Calculated properties

crystal & space group & functional & computed band gap [eV] \\
\hline
MoO$_6$RuSc & Pmmn & r²SCAN & 0.0 \\